Calculated properties

r²SCAN+rVV10 predicts that a single Ru adatom on Cu(111) with Ag in a quarter of its top layer (remark: the added element's arrangement is assumed) has a distance to the nearest Cu atom (at its lowest site) of 2.45 Å, a height above the clean surface's outermost atom (at its lowest site) of 1.46 Å, a Bader charge (at its lowest site) of 0.06 e and a magnitude of its Hirshfeld spin moment (at its lowest site) of 2.46 μB.